Simulation summary

| Compound | Symmetry | System | Method | Result |
|---|---|---|---|---|
| ScGaN2 | P3m1 | - | DFT-PBE | cell length a 3.367 Å; unit cell dimension c 10.72 Å; ρ 4.502 g/cm3; mean nearest-neighbor separation 2.016 Å |
| Cu3In3N2Bi2 | No. 99 | - | DFT-PBEsol | cell length a 4.219 Å; unit cell dimension c 10.54 Å; ρ 8.686 g/cm3; mean nearest-neighbor separation 2.286 Å |
| SrFe9As3P2 | No. 194 | - | DFT-PBE | cell length a 6.915 Å; unit cell dimension c 10.23 Å |
| SrAl2HfO6 | No. 155 | P = 12 GPa | DFT-PBEsol | cell length a 5.168 Å; unit cell dimension c 12.42 Å; ρ 7.215 g/cm3; mean nearest-neighbor separation 1.920 Å; mean distance between the hafnium site and the 3 closest atoms 2.035 Å |